crystal	space group	system	theory	result
monoclinic sodium chromite	No. 12	-	PW91	electron effective mass m* 1.52 m0
AgCuO	Cmcm	-3% biaxial strain in the (100) plane	PBE+D3(BJ)	harmonic mean of the directional hole effective masses 0.962 m0